First-principles data

* Ge₄Ta₃Zr₂ (010) surface (P2₁/c, #14), 13.9 Å thick film: optB86b-vdW (remark: doubtful: it includes the strain energy of another functional's geometry) γ_surf 2.33 J/m²
* Ag₂Br₆Rh (P-31m, #162), two-dimensional structure, number of layers: 1: r²SCAN+D3(BJ) E_f -0.55 eV/atom
* RhRuSnZn (110) surface (F-43m, #216), 6.5 Å thick film: GGA-PBEsol density of states within about 0.2 eV of the Fermi energy 0.745 states/eV per atom
* Pb7S4Se3 (Cm), neutral Se vacancy (site 2 of 3), 42-atom cell: HSE theoretical widest DOS gap near the Fermi level EF 0.540 eV, theoretical highest occupied to lowest unoccupied eigenvalue gap 0.540 eV
* Cu3SbSe4 (I-42m), Ta substituting for Cu (site 2 of 2), 1 in 12: r²SCAN+SOC density of states within about 0.4 eV of the Fermi energy 0.384 states/eV per atom
* CoIr₇ (Fm-3m, #225), substitutional Cu impurity at the Co site, 1 out of 4: HSE density of states within about 0.4 eV of the Fermi energy 0.578 states/eV per atom, spin polarisation of the electronic states near the Fermi level -8.60 %, largest local magnetic moment (spin contribution) 2.465 Bohr magnetons
* Gd₂Ge₂O₇ (C2/m, #12), substitutional N impurity at the O site (site 3 of 3), 1 out of 21: HSE theoretical highest occupied to lowest unoccupied eigenvalue gap 3.110 eV, net μ_spin per cell 43 Bohr magnetons, largest local magnetic moment (spin contribution) 6.931 Bohr magnetons
* alpha-O₅V₂, substitutional As impurity at the O site (1-fold site), 1 out of 20: r²SCAN (remark: doubtful) energy of substitution 2.20 eV